## MgHgS2 (Pmc21), (010) surface, 14.0 Å film
HSEsol results
calculated energy gap: 2.35 eV

## La6AlTe2 (P-62m)
DFT (PBEsol) results
atomic volume: 30.7 Å3/atom

## LuCu6O8 (Fm-3m)
DFT (r2SCAN) results
unit-cell edge length a: 9.174 Å

## NbFeIrAl (F-43m), (110)-oriented surface, 6.4-Å-thick slab
hybrid DFT (HSE06) results
WF: 4.66 eV

## Ca2LaSbO6 (P21/c), (001)-oriented surface, 16.5-Å-thick slab
HISS+SOC results
remark: doubtful: the cells may differ in a second way, such as a distortion that only some of them made, so their differences needn't come from the stated change
EA: 0.91 eV

## L21 TiMn2Al, neutral Mn on the Ti site, 32-site supercell, all Δμ = 0 relative to the elemental phases
DFT (r2SCAN) results
remark: doubtful: the run may have ended in a false, metastable or unconverged electronic or spin state
energy of formation: 1.06 eV

## YScAsTe (Cm)
DFT (PBEsol) results
DOS within ~0.4 eV of EF: 0.422 states/eV per atom
mixing energy relative to Sc2AsTe and Y2AsTe in the R-3m structure: 15.08 meV/atom

## TaW3S3Se5 (Cm), neutral Ta on the W site (next to 1 S and 5 Se), cell size N_atoms = 24
r2SCAN+rVV10 results
average outward relaxation of the first-neighbor shell around the defect: 0.025 Å
greatest distance moved by any host atom: 0.042 Å